How well do first-principles methods describe Li4CdSn2S7 (Cc)?

Density
- experiment: 3.208 g/cm³ (monoclinic, X-ray density)
- calculated, r²SCAN: 3.15 g/cm³

Band gap
- experiment: 2.59 eV (monoclinic)
- calculated, r²SCAN: 2.59 eV
- calculated, HSE06 with spin-orbit coupling: 3.24 eV